Computed values

Formula & Space group & Functional & ΔH_f [eV/atom] \\
\hline
ZnMgO₂ & P3m1, trigonal & r2SCAN meta-GGA & -2.25 \\